Simulation summary

With DFT (r2SCAN), we obtain for AlN, layered hexagonal, buckling suppressed by constraint, cation-site dopants Mg (8.33%) and Si (8.33%) (epitaxial constraint: wurtzite-phase (0001), biaxial strain -1%, single quasirandom configuration, Al40Mg4Si4N48) (remark: not checked against measurements) an energy relative to the wurtzite film of 503.0 meV per formula unit.
With DFT-LDA, we obtain for layered hexagonal (held flat) GaN with Ca on 16.7% of the cation sites and Si on 16.7% of the cation sites (clamped to the wurtzite phase's (0001) plane at 0% biaxial strain, one quasi-random Ga32Ca8Si8N48 cell) (remark: not checked against measurements) an energy relative to the wurtzite film of 487.9 meV per formula unit.
Calculations on AlN, layered hexagonal, buckling suppressed by constraint, cation-site dopants Mg (16.7%) and Si (16.7%) (epitaxial constraint: wurtzite-phase (0001), biaxial strain +3%, single quasirandom configuration, Al32Mg8Si8N48) with DFT-LDA (remark: not checked against measurements) yield an energy relative to the wurtzite film of 200.0 meV per formula unit.
With DFT (PBEsol), we obtain for planar-constrained hexagonal h-ZnO with 25% of the cations replaced by Ca (epitaxial constraint: wurtzite-phase (0001), biaxial strain -3%, single quasirandom configuration, Zn36Ca12O48) (remark: not checked against measurements) an energy relative to the wurtzite film of 259.5 meV per formula unit.
Calculations on h-BN-like Al0.75Sc0.25N with 6.25% Zr and 2.08% compensating vacancies on the cation sublattice, constrained to be planar (epitaxial constraint: wurtzite-phase (0001), biaxial strain +3%, single quasirandom configuration, Al32Sc12Zr3N48) with DFT-LDA (remark: not checked against measurements) yield an energy relative to the wurtzite film of 28.6 meV per formula unit.
Calculations on layered hexagonal (held flat) AlN with Mg on 8.33% of the cation sites and Zr on 8.33% of the cation sites (clamped to the wurtzite phase's (0001) plane at -1% biaxial strain, one quasi-random Al40Mg4Zr4N48 cell) with HSE06 on r2SCAN+rVV10 geometries (remark: not checked against measurements) yield an energy relative to the wurtzite film of 388.5 meV per formula unit.
Calculations on AlN, layered hexagonal, buckling suppressed by constraint, cation-site dopants Zn (16.7%) and Zr (16.7%) (epitaxial constraint: wurtzite-phase (0001), biaxial strain +2%, single quasirandom configuration, Al32Zn8Zr8N48) with DFT-LDA (remark: not checked against measurements) yield an energy relative to the wurtzite film of 169.1 meV per formula unit.
Calculations on AlN, layered hexagonal, buckling suppressed by constraint, cation-site dopants Ca (8.33%) and Zr (8.33%) (epitaxial constraint: wurtzite-phase (0001), biaxial strain +3%, single quasirandom configuration, Al40Ca4Zr4N48) with r2SCAN+rVV10 (remark: not checked against measurements) yield an energy relative to the wurtzite film of 181.4 meV per formula unit.
Calculations on h-BN-like Al0.75Sc0.25N with 6.25% Si and 2.08% compensating vacancies on the cation sublattice, constrained to be planar (epitaxial constraint: wurtzite-phase (0001), biaxial strain -3%, single quasirandom configuration, Al32Sc12Si3N48) with HSE06 on r2SCAN+rVV10 geometries (remark: not checked against measurements) yield an energy relative to the wurtzite film of 490.4 meV per formula unit.
With DFT (r2SCAN), we obtain for planar-constrained hexagonal h-GaN with 16.7% of the cations replaced by In (epitaxial constraint: wurtzite-phase (0001), biaxial strain -1%, single quasirandom configuration, Ga40In8N48) (remark: not checked against measurements) an energy relative to the wurtzite film of 585.8 meV per formula unit.
With r2SCAN+rVV10, we obtain for h-BN-like AlN with 6.25% Zr and 2.08% compensating vacancies on the cation sublattice, constrained to be planar (epitaxial constraint: wurtzite-phase (0001), biaxial strain +1%, single quasirandom configuration, Al44Zr3N48) (remark: not checked against measurements) an energy relative to the wurtzite film of 261.8 meV per formula unit.